Formula & Functional & Remark & Result \\
\hline
one Al atom on free-standing monolayer 1H-MoS2 with O in place of one S of the upper face & HSE06+rVV10 on r2SCAN+rVV10 geometries & not checked against measurements & through-sheet diffusion barrier from above, starting at the landing site 3.90 eV; E$_a$ for penetration of the sheet from below, from the landing site 3.13 eV \\
single Pd atom on unsupported graphene with a six-carbon hole (one ring) functionalized with F, one per rim atom on all 6 rim atoms & HSE06+rVV10 on r2SCAN+rVV10 geometries & not checked against measurements & through-sheet diffusion barrier from where the atom lands 2.29 eV \\
one aluminum atom on free-standing monolayer 1H-MoSe$_2$ with oxygen in place of one selenium of the upper face & HSE06+rVV10 on r2SCAN+rVV10 geometries & not checked against measurements & through-sheet diffusion barrier from above, starting at the landing site 2.66 eV; E$_a$ for penetration of the sheet from below, from the landing site 1.75 eV \\
isolated K atom on defective free-standing ML 1T-PtS$_2$ (one V_S, upper S sublayer) & rev-vdW-DF2 on r2SCAN+rVV10 geometries & not checked against measurements & through-sheet diffusion barrier from above, starting at the landing site 4.95 eV; E$_a$ for penetration of the sheet from below, from the landing site 4.74 eV \\
one Ta atom on free-standing monolayer InSe with one Se vacancy in the upper face & r2SCAN+rVV10 & not checked against measurements; may not be converged; a trap on the path costs more to leave; from below, a trap on the path costs more to leave & through-sheet diffusion barrier from above, starting at the landing site 0.51 eV; E$_a$ for penetration of the sheet from below, from the landing site 0.55 eV \\
one Ti atom on free-standing pristine monolayer GaSe & RPBE on r2SCAN+rVV10 geometries & not checked against measurements; a trap on the path costs more to leave; the highest hop lies on one face, not in the crossing; this method shows no barrier at that structure & through-sheet diffusion barrier from where the atom lands -0.03 eV \\
isolated Ti atom on defective free-standing ML 1T-ZrS$_2$ (one V_S, upper S sublayer) & RPBE on r2SCAN+rVV10 geometries & not checked against measurements; may not be converged; a trap on the path costs more to leave; from below, a trap on the path costs more to leave & through-sheet diffusion barrier from above, starting at the landing site 0.76 eV; E$_a$ for penetration of the sheet from below, from the landing site 1.68 eV \\
single Cr atom on free-standing pristine h-BN monolayer & r2SCAN+rVV10 & not checked against measurements; assumes that the spin changes freely & through-sheet diffusion barrier from where the atom lands 6.04 eV \\
W adatom on free-standing bicrystalline graphene with a pentagon-heptagon tilt boundary, θ = 21.8° & HSE06+rVV10 on r2SCAN+rVV10 geometries & not checked against measurements; assumes that the spin changes freely & through-sheet diffusion barrier from where the atom lands 3.38 eV \\
one bismuth atom on free-standing monolayer 1H-WS$_2$ with one tungsten vacancy & r2SCAN+rVV10 & not checked against measurements; a trap on the path costs more to leave; leaving the opening costs more & through-sheet diffusion barrier from where the atom lands 1.56 eV \\
one palladium atom on free-standing monolayer 1H-MoS$_2$ with one molybdenum vacancy & rev-vdW-DF2 on r2SCAN+rVV10 geometries & not checked against measurements; a trap on the path costs more to leave; leaving the opening costs more & through-sheet diffusion barrier from where the atom lands 0.00 eV \\
one Nb atom on free-standing monolayer 1H-WSe2 with one Se vacancy in the upper face & RPBE on r2SCAN+rVV10 geometries & not checked against measurements; the top is a crossing of two electronic states; from below, a trap on the path costs more to leave; assumes that the spin changes freely & through-sheet diffusion barrier from above, starting at the landing site 3.76 eV; E$_a$ for penetration of the sheet from below, from the landing site 1.40 eV \\
one Cu atom on free-standing monolayer 1H-WS2 with one W vacancy & HSE06+rVV10 on r2SCAN+rVV10 geometries & not checked against measurements; leaving the opening costs more & through-sheet diffusion barrier from where the atom lands 0.06 eV \\
one Au atom on free-standing single-layer trigonal-prismatic (1H) MoS$_2$ with one top-face S vacancy, at 2% biaxial tensile strain & RPBE on r2SCAN+rVV10 geometries & not checked against measurements & through-sheet diffusion barrier from above, starting at the landing site 5.20 eV; E$_a$ for penetration of the sheet from below, from the landing site 3.51 eV \\
lone cesium atom on a free-standing one-layer 1H-MoS$_2$ membrane with a small pore of two neighbouring missing S columns & r2SCAN+rVV10 & not checked against measurements & through-sheet diffusion barrier from where the atom lands 5.77 eV \\
isolated Ta atom on a suspended pristine 1T-SnS$_2$ monolayer & RPBE on r2SCAN+rVV10 geometries & not checked against measurements; may not be converged; a trap on the path costs more to leave & through-sheet diffusion barrier from where the atom lands 1.83 eV \\